DFT results

[r²SCAN+D3(BJ)] N₄Nb₂TaTi [P3m1], +1.5% biaxial strain parallel to (0001): theoretical E_g = 0.00 eV
[GW (G₀W₀@PBEsol)] half-Heusler BiCoZr, -1.5% [001] uniaxial strain: theoretical E_g = 1.17 eV